Simulation summary

1. K2UTiTe4 (space group P2/m): r²SCAN+rVV10 shifted to the HSE06 gap refractive index n (λ → ∞) 3.11, electronic dielectric constant 9.65, n at 589 nm 2.16, long-wavelength Δn 1.099, optical birefringence at 589 nm 0.571, photon energy at which the direct absorption coefficient reaches 1 μm⁻¹ 0.93 eV
2. Tl3NbSe2S2 (space group #42): r²SCAN+rVV10 shifted to the HSE06 gap refractive index n (λ → ∞) 2.77, electronic dielectric constant 7.68, n at 589 nm 3.10, long-wavelength Δn 0.017, optical birefringence at 589 nm 0.059, photon energy at which the direct absorption coefficient reaches 1 μm⁻¹ 2.55 eV
3. Na2PtTeO6 (space group #163): r²SCAN shifted to the HSE06 gap refractive index n (λ → ∞) 1.99, electronic dielectric constant 3.98, n at 589 nm 2.05, long-wavelength Δn 0.182, optical birefringence at 589 nm 0.208, Abbe number V_d 25
4. Na6MnF12 (space group #2): r²SCAN+U shifted to the HSE06 gap refractive index n (λ → ∞) 1.64, electronic dielectric constant 2.68, n at 589 nm 2.07, long-wavelength Δn 0.503, optical birefringence at 589 nm 1.411, photon energy at which the direct absorption coefficient reaches 1 μm⁻¹ 2.18 eV